Computed values

BaMg₂Se₃(001) surface (Immm), terminated by Mg over Se and, on the other side, terminated by BaSe over Mg; r2SCAN+rVV10; mean surface energy γ 0.60 J/m²; tensile surface stress averaged over both faces and all in-plane directions 1.0 N/m